Computed values

α-cristobalite SiO2(101) with 4.9 single silanols per nm², C atom (in C4H12NSi; bonded to 2 H, N and C; one of 2 alike) of the adsorbed product of the step O-H* + SiH2(NEt2)2 → O-SiH2(NEt2)* + HNEt2, coverage 0.61 per nm²; HSE06 ΔSCF on r2SCAN+rVV10 geometries (remark: not checked against measurements; the product may have lower forms); core-level C 1s binding-energy shift (relative to C bonded to 2 H, N and C in gaseous SiH2(NEt2)2): 0.11 eV
amorphous HfO2 with 6.7 F per nm², C atom (bonded to 2 O) of intact adsorbed CO2, coverage 0.84 per nm²; r2SCAN ΔSCF on r2SCAN+rVV10 geometries (remark: not checked against measurements; one small patch, and a learned potential made the glass; the surface is metastable, as it has a lower form; a bond of the surface opens; less sure, as electrons probably drifted into a level that the hole pulls down); core-level C 1s binding-energy shift (relative to C bonded to 2 O in gaseous CO2): -0.61 eV; final-state (screening) part of the C 1s shift (relative to C bonded to 2 O in gaseous CO2): -2.05 eV
bare TiN (100) substrate, C atom (bonded to 3 H and Al) of intact adsorbed AlMeCl2, surface coverage 0.86 nm⁻²; r2SCAN ΔSCF on r2SCAN+rVV10 geometries (remark: not checked against measurements); core-level C 1s binding-energy shift (relative to C bonded to 3 H and Al in gaseous AlMeCl2, after adding the adsorbate-free surface's work function): -3.09 eV; initial-state part of the C 1s shift (relative to C bonded to 3 H and Al in gaseous AlMeCl2, after adding the adsorbate-free surface's work function): -1.12 eV; final-state (screening) part of the C 1s shift (relative to C bonded to 3 H and Al in gaseous AlMeCl2, after adding the adsorbate-free surface's work function): -1.97 eV
β-Si3N4(0001) with 6.0 NH2 and 6.0 NH per nm², C atom (in a molecule with no bond to the surface; bonded to O and 3 C; C-O 1.42 Å, C-C 1.53 Å) of intact adsorbed Hf(OtBu)4, coverage 0.67 per nm²; r2SCAN ΔSCF on r2SCAN+rVV10 geometries (remark: not checked against measurements); core-level C 1s binding-energy shift (relative to C bonded to O and 3 C in gaseous Hf(OtBu)4): -0.08 eV; initial-state part of the C 1s shift (relative to C bonded to O and 3 C in gaseous Hf(OtBu)4): 0.46 eV; final-state (screening) part of the C 1s shift (relative to C bonded to O and 3 C in gaseous Hf(OtBu)4): -0.54 eV
Ru(0001) with one hcp-bound O atom per four top-layer Ru atoms (2×2 periodicity), C atom (bonded to H, 2 C and Zr; one of 5 alike) of intact adsorbed ZrCp(NMe2)3, surface coverage 0.99 nm⁻²; PBEsol ΔSCF on r2SCAN+rVV10 geometries (remark: not checked against measurements); core-level C 1s binding-energy shift (relative to C bonded to H, 2 C and Zr in gaseous ZrCp(NMe2)3, after adding the adsorbate-free surface's work function): 0.04 eV
AlN(0001), with three F for every four top Al atoms, C atom (bonded to 3 H and C) of intact adsorbed EtOH, coverage 1.00 per nm²; HSE06 ΔSCF on r2SCAN+rVV10 geometries (remark: not checked against measurements; the slab has an unscreened polarization field; a bond of the surface opens); core-level C 1s binding-energy shift (relative to C bonded to 3 H and C in gaseous EtOH): -0.01 eV
4H-SiC, Hg_{Si} defect, 4H polytype, charge -2, on the Si site with 4 C at 1.89 to 1.90 Å, atom: C with 3 Si at 1.80 to 1.81 Å and 1 Hg at 2.18 Å, 2.2 Å from the defect; r2SCAN ΔSCF (remark: such values missed their lab check); core-level C 1s binding-energy shift (relative to the same site in the perfect crystal): -1.74 eV; core-level C 1s binding-energy shift (relative to the mean over C's sites in the perfect crystal): -1.72 eV; initial-state part of the C 1s shift (relative to the same site in the perfect crystal): -1.55 eV; final-state (screening) part of the C 1s shift (relative to the same site in the perfect crystal): -0.19 eV
monoclinic ZrO2 (space group P21/c), C on O's site next to C on O's site, charge 0, on the O site with 4 Zr at 2.15 to 2.27 Å and the O site with 3 Zr at 2.05 to 2.16 Å, atom: C with 1 C at 1.37 Å and 3 Zr at 2.19 to 2.42 Å, part of the defect; r2SCAN ΔSCF (remark: such values missed their lab check; less sure, as charge may have moved towards the hole); core-level C 1s binding-energy shift (relative to interstitial C at charge +4): -9.10 eV; final-state (screening) part of the C 1s shift (relative to interstitial C at charge +4): -1.36 eV
bare Ir(111), C atom (in C2H6N; bonded to 3 H and N; one of 2 alike) of the adsorbed product of the step Ta(NMe2)5 → Ta(NMe2)4* + NMe2*, coverage 0.98 per nm²; r2SCAN ΔSCF on r2SCAN+rVV10 geometries (remark: not checked against measurements; the product may have lower forms); core-level C 1s binding-energy shift (relative to C bonded to 3 H and N in gaseous Ta(NMe2)5, after adding the adsorbate-free surface's work function): -0.20 eV; initial-state part of the C 1s shift (relative to C bonded to 3 H and N in gaseous Ta(NMe2)5, after adding the adsorbate-free surface's work function): 2.10 eV; final-state (screening) part of the C 1s shift (relative to C bonded to 3 H and N in gaseous Ta(NMe2)5, after adding the adsorbate-free surface's work function): -2.30 eV
hydroxylated α-Al2O3(0001), with 15.3 bridging OH per nm², C atom (in a molecule with no bond to the surface; bonded to 3 H and Si; one of 3 alike) of intact adsorbed SiMe3(NMe2), coverage 0.73 per nm²; r2SCAN ΔSCF on r2SCAN+rVV10 geometries (remark: not checked against measurements); core-level C 1s binding-energy shift (relative to C bonded to 3 H and Si in gaseous SiMe3(NMe2)): -0.80 eV; initial-state part of the C 1s shift (relative to C bonded to 3 H and Si in gaseous SiMe3(NMe2)): 0.07 eV; final-state (screening) part of the C 1s shift (relative to C bonded to 3 H and Si in gaseous SiMe3(NMe2)): -0.87 eV
fluorinated wurtzite ZnO(10-10) (F coverage 11.9 nm⁻²), C atom (bonded to 2 H, C and S) of intact adsorbed EtSH, surface coverage 0.75 nm⁻²; HSE06 ΔSCF on r2SCAN+rVV10 geometries (remark: not checked against measurements; the surface is metastable, as it has a lower form; a bond of the surface opens); core-level C 1s binding-energy shift (relative to C bonded to 2 H, C and S in gaseous EtSH): 0.94 eV
pristine copper (111) substrate, C atom (bonded to O and 3 C) of intact adsorbed tBuOH, surface coverage 1.14 nm⁻²; RPBE ΔSCF on r2SCAN+rVV10 geometries (remark: not checked against measurements; the hole is probably overscreened in this small cell); core-level C 1s binding-energy shift (relative to C bonded to O and 3 C in gaseous tBuOH, after adding the adsorbate-free surface's work function): -0.61 eV
Mo(110)-(2×1)-O (θ = 1/2, 3-fold hollow sites), C atom (bonded to 3 H and N; one of 8 alike) of intact adsorbed Hf(NMe2)4, surface coverage 0.89 nm⁻²; RPBE ΔSCF on r2SCAN+rVV10 geometries (remark: not checked against measurements; partly dissociated, with a bond stretched by over 18%; at best metastable, as a reacted form is lower; the hole is probably overscreened in this small cell; a charge-transfer final state, so the main line may lie higher); core-level C 1s binding-energy shift (relative to C bonded to 3 H and N in gaseous Hf(NMe2)4, a mean over 8 such atoms, after adding the adsorbate-free surface's work function): 0.22 eV
Si(100)-(2×1) with the dangling bond of every dimer atom saturated by one H, C atom (in C7H9Mn; bonded to 3 H and C) of the adsorbed product of the step Si-H* + Mn(EtCp)2 → Si-Mn(EtCp)* + EtCpH, surface coverage 0.85 nm⁻²; PBEsol ΔSCF on r2SCAN+rVV10 geometries (remark: not checked against measurements; the free molecule's spin state is unsure; the product may have lower forms); core-level C 1s binding-energy shift (relative to C bonded to 4 H in gaseous CH4): -0.95 eV